First-principles data

TaNb3Al12 in P2/m, No. 10, neutral aluminum monovacancy (VAl) (site 2 of 6), 32-atom supercell, referenced to the pure elements by DFT (r2SCAN) => formation energy 3.01 eV
Si7C in I-42m, No. 121, neutral silicon monovacancy (VSi) (site 2 of 3), supercell of 32 atoms, under silicon-rich conditions by SOGGA => formation energy 3.24 eV
Cs2SrMgBi2 in P-4m2, No. 115, neutral antisite strontium on the cesium sublattice (SrCs), 24-atom supercell, referenced to the pure elements by hybrid DFT (HSE06) (remark: doubtful: it includes the strain energy of another functional's geometry) => formation energy 0.51 eV
Ru2CoNi2Al3 in R3m, No. 160, neutral cobalt monovacancy (VCo), 32-atom supercell, referenced to the pure elements by DFT (PBEsol) => formation energy 1.26 eV
Ba3ScFe2O9 in P-3m1, No. 164, neutral oxygen monovacancy (VO) (next to 1 Fe), 30-atom supercell, referenced to the pure elements by hybrid DFT (HSE06) (remark: doubtful: it includes the strain energy of another functional's geometry) => formation energy -0.77 eV
Ti3Si5C8 in Pm, neutral Ti vacancy (site 1 of 3), 32-atom cell, from the pure elements by optB88-vdW (remark: doubtful: it includes the strain energy of another functional's geometry) => formation energy 3.44 eV
Nb2Ru3Ni3Al4 in P1, No. 1, neutral antisite ruthenium on the nickel sublattice (RuNi) (site 2 of 3), 36-atom supercell, referenced to the pure elements by DFT (r2SCAN) => formation energy -0.53 eV
Mg2PdGa8 in P4/mmm, No. 123, neutral gallium monovacancy (VGa) (site 2 of 3), 33-atom supercell, referenced to the pure elements by hybrid DFT (HSE06) (remark: doubtful: it includes the strain energy of another functional's geometry) => formation energy 0.56 eV
HfZrGe2As2 in P4mm, neutral Zr-on-Hf antisite, 24-atom cell, from the pure elements by r2SCAN+SOC (remark: doubtful: it includes the strain energy of another functional's geometry) => formation energy -0.33 eV
BaBi2F12 in P-1, No. 2, neutral fluorine monovacancy (VF) (site 3 of 6), 30-atom supercell, referenced to the pure elements by r2SCAN+D3(BJ) => formation energy 2.21 eV
Mg4YPt5 in P4/mmm, No. 123, neutral antisite platinum on the magnesium sublattice (PtMg) (10-fold site), 40-atom supercell, referenced to the pure elements by PET-OMAD-S (machine-learned potential) => formation energy 1.24 eV
ScTiCu4Al2 in Fddd, No. 70, neutral copper monovacancy (VCu), 32-atom supercell, referenced to the pure elements by PET-MAD-S 1.6 (machine-learned potential) => formation energy 0.79 eV
NbSn2S6 in R-3, No. 148, neutral antisite tin on the niobium sublattice (SnNb), 36-atom supercell, referenced to the pure elements by DFT (r2SCAN) (remark: doubtful: it includes the strain energy of another functional's geometry) => formation energy 1.88 eV
tetragonal CsAgCl2, neutral silver monovacancy (VAg), 32-atom supercell, referenced to the pure elements by DFT (PBEsol) => formation energy 0.56 eV
Ba6PdAu2Ag in R3, No. 146, neutral gold monovacancy (VAu) (next to 1 Ag and 6 Ba), 30-atom supercell, referenced to the pure elements by DFT (r2SCAN) (remark: doubtful: it includes the strain energy of another functional's geometry) => formation energy 1.64 eV
Pd2CuSn in P4/mmm, No. 123, neutral antisite tin on the copper sublattice (SnCu), 32-atom supercell, referenced to the pure elements by SevenNet-0 (machine-learned potential) => formation energy 0.08 eV
SrIr6SiAs3 in P-6m2, No. 187, neutral arsenic monovacancy (VAs), 33-atom supercell, referenced to the pure elements by PET-OMat-S (machine-learned potential) => formation energy 2.08 eV
ScTi2Al4 in I4/mmm, No. 139, neutral antisite aluminum on the titanium sublattice (AlTi), 28-atom supercell, referenced to the pure elements by PET-MAD-S 1.6 (machine-learned potential) => formation energy 0.49 eV
Mo3VS5Se3 in P3m1, neutral V-on-Mo antisite (site 2 of 3), 36-atom cell, from the pure elements by DFT (r2SCAN) (remark: doubtful: it includes the strain energy of another functional's geometry) => formation energy -0.03 eV
CoNiCuSi in F-43m, No. 216, neutral antisite silicon on the nickel sublattice (SiNi), 32-atom supercell, referenced to the pure elements by PET-OMat-S (machine-learned potential) => formation energy 1.64 eV
TiAlN in I-4m2, No. 119, neutral aluminum monovacancy (VAl), 30-atom supercell, referenced to the pure elements by PET-OMat-S (machine-learned potential) => formation energy 1.23 eV
Y2PdAu3Ga4 in P-4m2, neutral Au-on-Y antisite, 30-atom cell, from the pure elements by SevenNet-0 (machine-learned potential) (remark: doubtful: it relaxed to a cell whose proportions differ from the given one's by over 8%) => formation energy 2.63 eV
Pd3Sb2S2 in I213, neutral S vacancy, 28-atom cell, from the pure elements by MS1 (remark: doubtful: it includes the strain energy of another functional's geometry) => formation energy 1.22 eV
Pd6NiAg in P4/mmm, No. 123, neutral antisite palladium on the silver sublattice (PdAg), 32-atom supercell, referenced to the pure elements by DFT (PBEsol) => formation energy 0.01 eV